Simulation summary

| crystal | case | theory | remark | result |
|---|---|---|---|---|
| H interstitial in amorphous In-Mg-O (In:Mg = 5:1) | sample #1 (145 atoms), Fermi level at the CBM, relative to ½H2 | DD-PBE0 | a learned potential made the glass; the activation energy is too high, to judge by measurements on In-Ga-Zn oxides | lowest formation energy plus long-range migration barrier (charge +1) 0.21 eV |
| H interstitial in amorphous In-Ga-O (In:Ga = 1:5) | sample #3 (180 atoms), Fermi level at the CBM, relative to ½H2 | DD-PBE0 | a learned potential made the glass; the activation energy is too high, to judge by measurements | lowest formation energy plus long-range migration barrier (charge +1) 1.04 eV |
| H at an interstitial site in amorphous In-Ga-Zn oxide (In:Ga:Zn = 4:1:1 at. ratio) | mean over samples, Fermi level at the conduction band minimum, against ½H2 | HSE06 | a learned potential made the glass; the activation energy is too high, to judge by measurements | lowest formation energy plus long-range migration barrier (charge +1) -0.09 eV |
| interstitial H in amorphous In-Zn oxide (In:Zn = 2:1) | 168-atom sample no. 3, Fermi level at the conduction band minimum, against ½H2 | HISS | a learned potential made the glass; the activation energy is too high, to judge by measurements | lowest formation energy plus long-range migration barrier (charge +1) 0.10 eV |
| H at an interstitial site in amorphous In-Hf-Zn oxide (In:Hf:Zn = 3:1:2 at. ratio) | mean over samples, Fermi level at the conduction band minimum, against ½H2 | HISS | a learned potential made the glass; the activation energy is too high, to judge by measurements on In-Ga-Zn oxides | lowest formation energy plus long-range migration barrier (charge +1) 0.77 eV |
| H interstitial in amorphous In-Ga-O (In:Ga = 2:1) | sample #5 (180 atoms), Fermi level at the CBM, relative to ½H2 | HSE06 | a learned potential made the glass; the activation energy is too high, to judge by measurements | lowest formation energy plus long-range migration barrier (charge +1) -0.03 eV |
| H_i in amorphous In2O3 | sample #7 (180 atoms), Fermi level at the CBM, relative to ½H2 | r2SCAN | a learned potential made the glass; the activation energy is too high, to judge by measurements | lowest formation energy plus long-range migration barrier (charge +1) -0.44 eV |
| oxygen vacancy in amorphous mixed Ga–Zn oxide, metal ratio Ga:Zn = 5:1 | sample #5 (174 atoms), Fermi level at the CBM, relative to ½O2 | r2SCAN | a learned potential made the glass; not checked against measurements; corrected for the glass's own relaxation | lowest formation energy plus long-range migration barrier (charge +2) 4.59 eV |
| H at an interstitial site in amorphous In-Sn-Zn oxide (In:Sn:Zn = 3:1:2 at. ratio) | sample #5 (145 atoms), Fermi level at the CBM, relative to ½H2 | HISS | a learned potential made the glass; the activation energy is too high, to judge by measurements on In-Ga-Zn oxides | lowest formation energy plus long-range migration barrier (charge +1) 0.24 eV |
| interstitial H in amorphous In-Ga-Sn-Zn oxide (In:Ga:Sn:Zn = 2:1:1:2) | 145-atom sample no. 2, Fermi level at the conduction band minimum, against ½H2 | HISS | a learned potential made the glass; the activation energy is too high, to judge by measurements on In-Ga-Zn oxides | lowest formation energy plus long-range migration barrier (charge +1) 0.62 eV |
| H interstitial in amorphous In-Hf-O (In:Hf = 5:1) | sample #6 (155 atoms), Fermi level at the CBM, relative to ½H2 | HISS | a learned potential made the glass; the activation energy is too high, to judge by measurements on In-Ga-Zn oxides | lowest formation energy plus long-range migration barrier (charge +1) 0.68 eV |
| H_i in amorphous InGaZnO4 | sample #6 (168 atoms), Fermi level at the CBM, relative to ½H2 | r2SCAN | a learned potential made the glass; the activation energy is too high, to judge by measurements | lowest formation energy plus long-range migration barrier (charge +1) 0.20 eV |
| H at an interstitial site in amorphous In-Ga-Sn oxide (In:Ga:Sn = 4:1:1 at. ratio) | sample #1 (155 atoms), Fermi level at the CBM, relative to ½H2 | r2SCAN | a learned potential made the glass; the activation energy is too high, to judge by measurements on In-Ga-Zn oxides | lowest formation energy plus long-range migration barrier (charge +1) -0.26 eV |
| H at an interstitial site in amorphous In-Ga-Zn oxide (In:Ga:Zn = 2:2:1 at. ratio) | mean over samples, Fermi level at the conduction band minimum, against ½H2 | HISS | a learned potential made the glass; the activation energy is too high, to judge by measurements | lowest formation energy plus long-range migration barrier (charge +1) 0.60 eV |